Calculated properties

| Formula | Symmetry | System | Method | Remark | Result |
|---|---|---|---|---|---|
| trigonal Zr₆CN | P3̄1c | - | r2SCAN meta-GGA | - | density of states within about 0.4 eV of the Fermi level 0.816 states/eV per atom |
| trigonal CoAl₆Ge₂ | P31m | neutral vacancy on the Ge sublattice, 27-atom cell | r2SCAN meta-GGA | - | density of states within about 0.4 eV of the Fermi level 0.305 states/eV per atom |
| Ag6InSb | Pmm2 | - | HSE06 hybrid DFT | - | density of states within about 0.4 eV of the Fermi level 0.228 states/eV per atom |
| rhombohedral SnGe₃ | R3̄m | Si incorporated on the Sn sublattice, 1 in 8 | r2SCAN meta-GGA | - | density of states within about 0.4 eV of the Fermi level 0.053 states/eV per atom |
| Y4AuGaO | P21/m | neutral Y vacancy (next to 1 Au and 1 O), 28-atom cell | HSE06 hybrid DFT | - | density of states within about 0.4 eV of the Fermi level 0.401 states/eV per atom |
| cubic ScVFe₄ | F4̄3m | neutral interstitial C atom, 24-atom cell | r2SCAN+rVV10 | doubtful | density of states within about 0.4 eV of the Fermi level 0.674 states/eV per atom; spin polarisation near the Fermi level -32.54 %; net spin moment of the cell 25.99 μB; largest spin moment on one atom 2.633 μB |
| monoclinic LaPdIn₄ | P2₁/m | - | r2SCAN+D3(BJ) | - | density of states within about 0.4 eV of the Fermi level 0.338 states/eV per atom |
| monoclinic WTi₃Mo₂C₆ | C2/m | neutral vacancy on the C sublattice (next to 2 Mo, 3 Ti and 1 W), 36-atom cell | r2SCAN+SOC | - | density of states within about 0.4 eV of the Fermi level 0.339 states/eV per atom |